Simulation summary

Formula & Case & Theory & Remark & Result \\
\hline
TiN (100), bare & reaction [C6H13S]* + MoCl5 → Cl* + [C6H13S]MoCl4 at a full inhibitor layer of hexanethiol (bound by HexSH → C6H13S* + ½ H2; 5.6 per nm²), 1.78 nm² cell & r2SCAN+rVV10 & not checked against measurements; a higher saddle may lie on the way; from a constrained structure, not a true saddle & transition-state energy (relative to the separated reactants) 1.24 eV \\
dissociative electron attachment to gas-phase TaCl$_4$(O$_2$CH) yielding Cl⁻ and TaCl$_3$(O$_2$CH) & - & r2SCAN-D4//ωB97X-D3(BJ) & not checked against measurements & thermochemical threshold energy at 0 K 0.44 eV \\